First-principles data

compound & theory & adatom–Au bond length (shortest) at the most stable site [Å] & height above the topmost atom of the clean surface at the most stable adsorption site [Å] & Bader charge in the ground-state adsorption site [e] & abs(μ$_{spin}$) on the adatom (Hirshfeld, lowest site) [μ_B] & ΔE$_{hcp}$-fcc [eV] \\
\hline
a single Mo adatom on Au(111) under 1.5% of biaxial tension & r2SCAN+rVV10 & 2.71 & 1.99 & 0.70 & 4.12 & 0.038 \\